Calculated properties

formula	system	method	remark	¹⁷O QCC (C_Q) [MHz]
InGaZnO4 (amorphous)	O atom (bonded to 1 In, 1 Ga and 1 Zn; 2.78 Å from the defect) at interstitial H (charge -1; as a hydroxyl; nearest metals Ga at 2.5 Å, In at 2.7 Å, In at 2.9 Å, In at 2.9 Å and Zn at 3.0 Å)	HSE06 on r2SCAN geometries	such values missed their lab check; a learned potential made the glass; it may ionize in a larger cell; metals trap two of the electrons, and in HSE06 such forms are almost never as stable as charge +1; includes a lasting rearrangement of the glass	4.88